First-principles data

| Formula | Symmetry | Method | Result |
|---|---|---|---|
| hexagonal Ag1 La1 Pd1 | P$\bar{6}$2m | r2SCAN | mean interband ε″ (800–2500 nm) 36 |
| barylite-2O BaBe$_{2}$Si$_{2}$O$_{7}$ | - | r2SCAN | a-axis hole effective mass 5.9 m_e; b-axis hole effective mass 7.0 m_e; m$_{h}$* (∥ c) 16 m_e |
| monoclinic Au5 N2 Sr12 | C2/m | r2SCAN | nearest-neighbour bond length d(Sr–N) 2.61 Å; nearest-neighbour bond length d(Sr–Au) 3.15 Å |
| monoclinic ordered TaRuSb$_{0.5}$As$_{0.5}$ | Pm | r2SCAN | average volume of tantalum atoms by Bader partitioning 15.3 Å^3; average volume of ruthenium atoms by Bader partitioning 19.1 Å^3; average volume of antimony atoms by Bader partitioning 22.0 Å^3; average volume of arsenic atoms by Bader partitioning 19.7 Å^3 |